Calculated properties

In5C3N (space group P63mc) | GGA-PBEsol | volume 16.5 A^3/atom
MgZn3Se3Te (space group #156) | PET-OMAD-S+D3(BJ) (machine-learned potential) | volume 23.9 A^3/atom